First-principles data

1. InGaAlP3 (P3m1, #156): SCAN+rVV10 mean electron effective mass 0.15 m_e
2. AgCuCdGeS4 (I-4, #82): DFT (r2SCAN) mean electron effective mass 0.14 m_e
3. Mg4TeS2Se (Pmm2): LAK mean electron effective mass 0.31 m_e
4. HgP2 (Pna2_1, #33): optB88-vdW mean electron effective mass 0.22 m_e
5. ordered Mg0.8Hg0.2Te (R3m, #160): r2SCAN+D3(BJ)-ATM mean electron effective mass 0.13 m_e
6. Li2TiTeO6 (Fm-3m, #225): DFT (r2SCAN) mean electron effective mass 0.44 m_e
7. LiGa3As2Te2 (P-4m2, #115): DFT-PBEsol mean electron effective mass 0.07 m_e
8. InBN2 (P-4m2): DFT (LDA) mean electron effective mass 0.17 m_e
9. CsSbS2 (R-3m, #166): DFT-PBEsol mean electron effective mass 0.23 m_e
10. Mg2Sc2N2SO (I4/mmm, #139): DFT (r2SCAN) mean electron effective mass 0.32 m_e
11. Hf2SnSiO8 (Cmm2): LDA+U mean electron effective mass 0.77 m_e
12. LiCuAl2O4 (R-3m, #166), 1/1 SL: DFT-PBEsol mean electron effective mass 0.52 m_e